r2SCAN-D4//ωB97X-D3(BJ) gives the gas-phase dissociative electron attachment e⁻ + Pt(OH)(acac) → Pt(acac) + OH⁻ (acac: acetylacetonato) (remark: not checked against measurements) an Eth (thermochemical, 0 K) of 2.17 eV.
PBE0-D3(BJ)//ωB97X-D3(BJ) predicts that the gas-phase dissociative ionization e⁻ + SbH2(NMe2) → SbH2 + NMe2⁺ (rearranged) + 2 e⁻ (remark: not checked against measurements) has an Eth (thermochemical, 0 K) of 7.82 eV.
B2GP-PLYP-D3(BJ)//ωB97X-D3(BJ) gives the gas-phase dissociative electron attachment e⁻ + MoCl5(hmds) → MoCl5 + hmds⁻ (hmds: bis(trimethylsilyl)amido) (remark: not checked against measurements) an Eth (thermochemical, 0 K) of -0.46 eV.
r2SCAN-D4//ωB97X-D3(BJ) gives the gas-phase dissociative electron attachment e⁻ + RhCp(CO)(NCMe) → RhCp(NCMe)⁻ + CO (NCMe: acetonitrile) (remark: not checked against measurements) an Eth (thermochemical, 0 K) of 0.81 eV.
B2GP-PLYP-D3(BJ)//ωB97X-D3(BJ) predicts that the gas-phase dissociative electron attachment e⁻ + Y(iPr-fmd)3 → Y(iPr-fmd)2 + iPr-fmd⁻ (iPr-fmd: N,N'-diisopropylformamidinato) (remark: not checked against measurements) has an Eth (thermochemical, 0 K) of 3.47 eV.
B2GP-PLYP-D3(BJ)//ωB97X-D3(BJ) gives the gas-phase dissociative electron attachment e⁻ + Hf(CF3)(NMe2)3 → Hf(NMe2)3⁻ + CF3 (remark: not checked against measurements) an Eth (thermochemical, 0 K) of 3.57 eV.
B2GP-PLYP-D3(BJ)//ωB97X-D3(BJ) gives the gas-phase dissociative ionization e⁻ + TeH(OtBu) → Te(OtBu)⁺ + H + 2 e⁻ (remark: not checked against measurements) an Eth (thermochemical, 0 K) of 10.34 eV.
CCSD(T)//ωB97X-D3(BJ) gives the gas-phase dissociative electron attachment e⁻ + Nb(NtBu)(OH) → Nb(OH) + NtBu⁻ (remark: not checked against measurements; a ground state's spin is unsure) an Eth (thermochemical, 0 K) of 5.32 eV.
PBE0-D3(BJ)//ωB97X-D3(BJ) gives the gas-phase dissociative electron attachment e⁻ + AsMe2(NHtBu) → AsMe(NHtBu)⁻ + CH3 (remark: not checked against measurements) an Eth (thermochemical, 0 K) of 1.95 eV.
CCSD(T)//ωB97X-D3(BJ) gives the gas-phase ion-pair formation e⁻ + SbCl2(NEt2) → SbCl2⁻ + NEt2⁺ (rearranged) + e⁻ (remark: not checked against measurements; a ground state's spin is unsure) an Eth (thermochemical, 0 K) of 5.70 eV.
CCSD(T)//ωB97X-D3(BJ) gives the gas-phase dissociative electron attachment e⁻ + YH(OEt)2 → Y(OEt)2 + H⁻ (remark: not checked against measurements) an Eth (thermochemical, 0 K) of 2.20 eV.
ωB97M-V//ωB97X-D3(BJ) gives the gas-phase ion-pair formation e⁻ + Co(MeCp)(chd) → Co(MeCp)⁻ + chd⁺ + e⁻ (chd: 1,3-cyclohexadiene) (remark: not checked against measurements; the double hybrid and the other functionals disagree) an Eth (thermochemical, 0 K) of 9.62 eV.
CCSD(T)//ωB97X-D3(BJ) gives the gas-phase ion-pair formation e⁻ + SnCl3(SMe) → SnCl2(SMe)⁺ + Cl⁻ + e⁻ (remark: not checked against measurements) an Eth (thermochemical, 0 K) of 7.92 eV.
ωB97M-V//ωB97X-D3(BJ) predicts that the gas-phase dissociative ionization e⁻ + Pd(MeCp)(allyl) → Pd(allyl) + MeCp⁺ + 2 e⁻ (remark: not checked against measurements; a ground state's spin is unsure) has an Eth (thermochemical, 0 K) of 10.98 eV.
B2GP-PLYP-D3(BJ)//ωB97X-D3(BJ) gives the gas-phase dissociative ionization e⁻ + La(NH2)(OEt)2 → La(NH2)(OEt) + OEt⁺ (rearranged) + 2 e⁻ (remark: not checked against measurements) an Eth (thermochemical, 0 K) of 10.96 eV.
CCSD(T)//ωB97X-D3(BJ) gives the gas-phase dissociative ionization e⁻ + Mg(EtCp)(NH2) → Mg(NH2) + EtCp⁺ + 2 e⁻ (remark: not checked against measurements; a ground state's spin is unsure) an Eth (thermochemical, 0 K) of 11.59 eV.
B2GP-PLYP-D3(BJ)//ωB97X-D3(BJ) predicts that the gas-phase dissociative electron attachment e⁻ + Sb(SMe)3 → Sb(SMe)2 + SMe⁻ (remark: not checked against measurements) has an Eth (thermochemical, 0 K) of 0.73 eV.
ωB97M-V//ωB97X-D3(BJ) predicts that the gas-phase dissociative ionization e⁻ + Mg(EtCp)(NH2) → Mg(NH2)⁺ + EtCp + 2 e⁻ (remark: not checked against measurements) has an Eth (thermochemical, 0 K) of 10.54 eV.
ωB97M-V//ωB97X-D3(BJ) predicts that the gas-phase dissociative electron attachment e⁻ + NbO(OH)(OiPr)2 → Nb(OH)(OiPr)2⁻ + O (remark: not checked against measurements) has an Eth (thermochemical, 0 K) of 7.44 eV.
ωB97M-V//ωB97X-D3(BJ) predicts that the gas-phase ion-pair formation e⁻ + Hf(allyl)(NMe2)3 → Hf(NMe2)3⁺ + allyl⁻ + e⁻ (remark: not checked against measurements) has an Eth (thermochemical, 0 K) of 7.82 eV.
ωB97M-V//ωB97X-D3(BJ) predicts that the gas-phase ion-pair formation e⁻ + GeMe3(NMe2) → GeMe3⁻ + NMe2⁺ (rearranged) + e⁻ (remark: not checked against measurements) has an Eth (thermochemical, 0 K) of 7.77 eV.
CCSD(T)//ωB97X-D3(BJ) predicts that the gas-phase dissociative ionization e⁻ + Mo(SiH3)F5 → Mo(SiH3)F4⁺ (rearranged) + F + 2 e⁻ (remark: not checked against measurements; a large triples correction) has an Eth (thermochemical, 0 K) of 10.99 eV.
CCSD(T)//ωB97X-D3(BJ) gives the gas-phase dissociative electron attachment e⁻ + PGMEA → CH3CHOC(O)CH3 + CH2OMe⁻ (rearranged) (parent molecule: 1-methoxy-2-propyl acetate) (remark: not checked against measurements) an Eth (thermochemical, 0 K) of 1.82 eV.
ωB97M-V//ωB97X-D3(BJ) predicts that the gas-phase dissociative electron attachment e⁻ + Nb(O)H(OiPr)2 → NbO(OiPr)2 + H⁻ (remark: not checked against measurements) has an Eth (thermochemical, 0 K) of 2.40 eV.
CCSD(T)//ωB97X-D3(BJ) predicts that the gas-phase dissociative ionization e⁻ + PCl2(NHtBu) → PCl(NHtBu) + Cl⁺ + 2 e⁻ (remark: not checked against measurements) has an Eth (thermochemical, 0 K) of 16.35 eV.
PBE0-D3(BJ)//ωB97X-D3(BJ) predicts that the gas-phase dissociative ionization e⁻ + Mn(iPr-amd)2 → Mn(iPr-amd) + iPr-amd⁺ (rearranged) + 2 e⁻ (iPr-amd: N,N'-diisopropylacetamidinato) (remark: not checked against measurements) has an Eth (thermochemical, 0 K) of 9.57 eV.
PBE0-D3(BJ)//ωB97X-D3(BJ) predicts that the gas-phase dissociative ionization e⁻ + SbH2(OtBu) → SbH(OtBu)⁺ + H + 2 e⁻ (remark: not checked against measurements) has an Eth (thermochemical, 0 K) of 10.04 eV.
r2SCAN-D4//ωB97X-D3(BJ) predicts that dissociative ionization of gaseous Nb(CMe3)F4 by electron impact, giving neutral NbF4, the tert-butyl cation and 2 outgoing electrons (remark: not checked against measurements) has an Eth (thermochemical, 0 K) of 8.74 eV.
PBE0-D3(BJ)//ωB97X-D3(BJ) predicts that the gas-phase dissociative ionization e⁻ + Ti(NMe2)3(O2CH) → Ti(NMe2)2(O2CH) + NMe2⁺ (rearranged) + 2 e⁻ (remark: not checked against measurements) has an Eth (thermochemical, 0 K) of 8.68 eV.
B2GP-PLYP-D3(BJ)//ωB97X-D3(BJ) predicts that the gas-phase ion-pair formation e⁻ + AsMe2(NiPr2) → AsMe(NiPr2)⁺ + CH3⁻ + e⁻ (remark: not checked against measurements) has an Eth (thermochemical, 0 K) of 8.56 eV.
PBE0-D3(BJ)//ωB97X-D3(BJ) predicts that the gas-phase dissociative electron attachment e⁻ + Cu(thd)2 → Cu(thd)⁻ + thd (thd: 2,2,6,6-tetramethyl-3,5-heptanedionato) (remark: not checked against measurements) has an Eth (thermochemical, 0 K) of 2.86 eV.
ωB97M-V//ωB97X-D3(BJ) predicts that the gas-phase ion-pair formation e⁻ + SbCl2(OiPr) → SbCl(OiPr)⁺ + Cl⁻ + e⁻ (remark: not checked against measurements) has an Eth (thermochemical, 0 K) of 7.43 eV.